The Fe<sub>Ti</sub> defect in TiSi<sub>2</sub> (titanium disilicide) (Cmcm) was studied in PBEsol on r2SCAN geometries (remark: not checked against measurements), where its heat of solution of iron (references: bulk Fe and bulk Ti) equals 2.45 eV.
the surface reaction CH<sub>3</sub>CH<sub>2</sub>I* → CH<sub>2</sub>CH<sub>2</sub>I* + H* on the (110) face of molybdenum with 1.1 preadsorbed C6H5CH3 per nm² (1.75 nm² of surface per periodic cell) was studied in rev-vdW-DF2 (remark: this method missed its lab check on clean surfaces' barriers; the path may rise further; any barrier to entering the layer is left out; only an estimate, as no saddle converged; further bonds break past the saddle; the top lies below the separated reactants or products), where its E<sub>TS</sub> relative to the gas-phase reactant equals -1.18 eV.
Within LAK on r2SCAN geometries, CdTe (F-43m) with Cl on 1.56% of the Te sites (2.3×10²⁰ cm⁻³) (periodic array of neutral dopants, at the undoped r2SCAN+rVV10 lattice, no spin-orbit coupling) (remark: not checked against measurements) is found to have a Fermi energy measured from the bottom of the conduction band of 0.680 eV.
a Si vacancy near the interface of SiO2 on relaxed Si0.75Ge0.25(001) (1.2 Å into the Si0.75Ge0.25 from interface 1, at a site bonded to 1 Ge + 1 O + 2 Si, Fermi level at the VBM of Si0.75Ge0.25, against Si) was studied in HSE06 (remark: one site in one model; includes a wider rearrangement of the stack; not checked against measurements), where its defect formation energy in charge state +2 equals 4.00 eV.
Within r²SCAN, the Fe<sub>Ga</sub> defect in alpha-gallia (net charge: +2, number of unpaired electrons: 3) is found to have a Fe self-force constant along the softest principal axis of 29.0 eV/Å², an on-site IFC of Fe (intermediate axis) of 32.1 eV/Å² and a Fe self-force constant along the stiffest principal axis of 32.1 eV/Å².
gaseous MgCl(NHtBu) (name: (tert-butylamido)chloromagnesium) was studied in G0W0@ωB97X-D3(BJ)//ωB97X-D3(BJ) (remark: not checked against measurements), where its BE of occupied level 8 (levels counted from the highest, degeneracies grouped) equals 14.0 eV, its BE of occupied level 9 (levels counted from the highest, degeneracies grouped) equals 14.5 eV, its BE of occupied level 10 (levels counted from the highest, degeneracies grouped) equals 15.4 eV, its BE of occupied level 11 (levels counted from the highest, degeneracies grouped) equals 15.8 eV, its BE of occupied level 12 (levels counted from the highest, degeneracies grouped) equals 16.3 eV and its BE of occupied level 13 (levels counted from the highest, degeneracies grouped) equals 18.4 eV.
An ordered monolayer of the amine C10H6F17N (R-NH2 → RNH2*, R = 1H,1H,2H,2H-perfluorodecyl) on bare WC(0001), ending in W (packing density 2.28 molecules/nm², 1 per supercell) was studied in rev-vdW-DF2, where its total number of gauche linkages in the tails equals 0 per cell, its mean number of adsorbate–substrate bonds equals 1 per molecule and its N–W adsorption bond length (N of the molecule, W of the surface) equals 2.33 Å.
Within r2SCAN molecular dynamics, one impact of a neutral 25 eV Xe atom on two-dimensional WSe<sub>2</sub> monolayer (at normal incidence, aiming point 0.1 Å from the highest-lying W atom, impact line 1.84 Å from a top Se and 1.87 Å from another top Se, slab temperature 0 K, depths taken below the host's highest atom, negative above it) (remark: one trajectory, not a mean) is found to have a potential energy change at 318.3 fs of 11.90 eV and a potential energy change at 360.3 fs of 13.31 eV.
Within rev-vdW-DF2, a SiH<sub>3</sub>SiHSiH<sub>3</sub> adsorbate on Si-terminated TaSi<sub>2</sub>(10-12) bearing 7.9 Br atoms nm⁻² (1.53 nm² of surface per periodic cell) (remark: the surface itself rearranges; an adsorbed state may be short-lived; the layer has a lower arrangement that the search missed; may include a further rebuilding of the surface) is found to have a net Bader charge of the adsorbate of 0.12 e, a work function change upon adsorption, ΔΦ of 0.05 eV and a harmonic ν<sub>max</sub> of the adsorbate of 2195 cm-1.
The Ti<sub>Hf</sub> defect in ferroelectric orthorhombic hafnium dioxide (charge -2, spin 1, about C1 symmetry, nucleus: O with 2 Hf at 2.03 to 2.04 Å and 1 Ti at 2.15 Å, 2.15 Å from the atom with the most spin) was studied in PBEsol on HSE06 geometries (remark: the electron may be partly the host's own), where its isotropic ¹⁷O hyperfine constant A<sub>iso</sub> equals 3.97 MHz, its axial component of the ¹⁷O hyperfine tensor, (A∥ − A<sub>iso</sub>)/2 equals 0.38 MHz and its Voronoi spin population of the atom equals 0.032 electrons.
Within HISS, the Mn<sub>Hf</sub> defect in hafnon (hafnium orthosilicate) (total magnetization (μB): 4 for q = +1, 3 for q = 0) (remark: the spin is unsure; such values missed their lab check) is found to have a PL FWHM (0 K, electron capture, initial charge +1) of 0.63 eV.
The C<sub>i</sub> defect in HfB<sub>2</sub> (hafnium diboride) (P6/mmm) (p(CH<sub>4</sub>) = p(H<sub>2</sub>) = 1 bar, assuming no compound formation) was studied in r2SCAN+rVV10 on rescaled r2SCAN geometries (remark: not checked against measurements), where its log10 of the carbon solubility (atoms per host atom) at 100 °C equals -78.8, its log10 of the carbon solubility (atoms per host atom) at 400 °C equals -41.4 and its log10 of the carbon solubility (atoms per host atom) at 800 °C equals -23.8.